DFT results

Mo₃Nb (P4₂/mmc) / r²SCAN / density of states within about 0.2 eV of the Fermi level: 0.681 states/eV per atom
PtCo₂Mn (P4/mmm) / GGA-PBEsol / net moment: 0.7 μB per atom
BiCaBaSbO₆ (R3) / GGA-PBEsol (remark: doubtful) / hole mass (harmonic mean over directions): 1.447 m_e
Cd₅S₂Se₂Te (R3m) / DFT-LDA / density of states within about 0.2 eV of the Fermi level: 0.177 states/eV per atom
ZnCoLa (P-6m2) / PET-OMat-S (machine-learned potential) (remark: doubtful: the cell is unstable against strain in DFT) / elastic constant C11: 86.84 GPa / elastic constant C12: 97.32 GPa / elastic constant C13: 52.66 GPa / elastic constant C33: 89.98 GPa / elastic constant C44: 20.54 GPa
BiMgCaCl (R-3m) / PET-OMAD-S+D3(BJ) (machine-learned potential) / shear modulus (Hill average): 23.49 GPa / Young's modulus (Hill average): 59.42 GPa / elastic constant C11: 67.44 GPa / elastic constant C12: 32.34 GPa / elastic constant C13: 26.67 GPa / elastic constant C33: 72.69 GPa
NiTi₂H₂ (I4/mmm) / GGA-PBEsol / volume: 9 Å³ per atom
ZrS₃ (P2₁/m) / rVV10 / lowest optical phonon at the zone centre (negative if imaginary): 76.19 cm⁻¹
ZnNb₂Ti₃ (Cmmm) / GGA-PBEsol / density of states within about 0.2 eV of the Fermi level: 1.290 states/eV per atom / shear modulus (Hill average): 38.21 GPa / Young's modulus (Hill average): 104.6 GPa / Drude plasma energy (mean over directions): 4.490 eV / resistivity times mean free path, ρλ (mean over directions): 8.311 10⁻¹⁶ Ω m² / Poisson's ratio (Hill average): 0.369
SnPb₂CaTe₄ (P4/mmm) / GGA-PBEsol / theoretical smallest direct gap: 0.759 eV
In₃SbSe₂ (Immm), at 0.5 GPa / BLYP / volume: 29 Å³ per atom
CoAu₂Sr₂O₂S₂ (I4/mmm) / optB88-vdW / net moment: 0.2 μB per atom
Mg₇CdS₅Se₃ (P3m1) / GGA-PBEsol / energy of formation: -1.2 eV per atom
YLa₃O (Pm-3m), at 1.5 GPa / r2SCAN+SOC / volume: 27 Å³ per atom
GaO (Immm), +1.5% biaxial strain in the (001) plane / HSE / theoretical smallest direct gap: 2.916 eV
Ag2In (Immm) / DFT-LDA / density of states within about 0.2 eV of the Fermi level: 0.273 states/eV per atom